When zinc replacing nickel (next to 2 Si and 6 V) in V2CoNi2Si4 in P3m1 (1 out of 8) is calculated with PBEsol+DMFT, the largest lasting moment of a d shell in the paramagnet is 0.681 μB and the largest instantaneous moment of a d shell is 2.079 μB.
When manganese replacing palladium in B2 PdIn (1 out of 16) is calculated with r²SCAN, the substitution energy is 1.38 eV.
We ran LMBJ on a neutral ruthenium-on-tellurium antisite defect in RuSeTe in P2_13 (24 atoms/cell) and found that its net spin moment of the cell is 2 μB and its largest spin moment on one atom is 1.264 μB.
When the (11-20) UHg2 surface in P6/mmm (thickness t = 5.1 Å) is calculated with GGA-PBEsol, the surface energy is 1.03 J/m2.
When the (1 0 0) Ga4AlN3P2 surface in C2 (thickness t = 11.5 Å) is calculated with PET-OMat-S (machine-learned potential), the surface energy is 1.74 J/m2.
We ran GGA-PBEsol on a neutral carbon vacancy in Ti3TaC in C2/m (30-atom simulation cell, with respect to the elemental phases) and found that its formation energy is 2.22 eV.
We ran TPSSh on In2AlPAs2 in Pm and found that its onset of strong absorption (10 per μm) is 2.505 eV, its reflectance at 589 nm is 31.58 %, its refractive index at 589 nm is 3.542, its extinction coefficient at 589 nm is 0.279, its refractive index at 193 nm is 1.574 and its extinction coefficient at 193 nm is 2.591.
When a neutral hafnium vacancy in ordered Hf0.5Ti1.5C in P-3m1 (36 atoms/cell) is calculated with TM, the density of states within about 0.4 eV of the Fermi level is 0.803 states/eV per atom.
When the (1 0 0) WRhNi6 surface in I4/mmm (thickness t = 3.6 Å) is calculated with PBEsol+DMFT, the theoretical band gap is 0.00 eV.
We ran HSE on a neutral rhodium vacancy in Rh4Pt in I4/m (30-atom simulation cell, Pt-rich chemical potentials) (remark: doubtful: it includes the strain energy of another functional's geometry) and found that its formation energy is 1.63 eV.
When the (11-20) CoWP2 surface in P6_3/mmc (thickness t = 6.5 Å) is calculated with GGA-PBEsol, the surface energy is 2.54 J/m2.
We ran GGA-PBEsol on neutral interstitial boron in Hf3Ti2Pt3 in P6_3/mcm (32 atoms/cell) and found that its density of states within about 0.4 eV of the Fermi level is 0.913 states/eV per atom.